compound; space group; theory; result
LaCo3Si7; R-3c; r2SCAN; "mean Bader basin volume V_Bader of La 17.6 Å^3; mean Bader basin volume V_Bader of Co 12.8 Å^3; mean Bader basin volume V_Bader of Si 13.9 Å^3"
RbAm2Cl8; C2/m; r2SCAN+rVV10; "mean Bader basin volume V_Bader of Rb 26.5 Å^3; mean Bader basin volume V_Bader of Am 18.2 Å^3; mean Bader basin volume V_Bader of Cl 27.4 Å^3"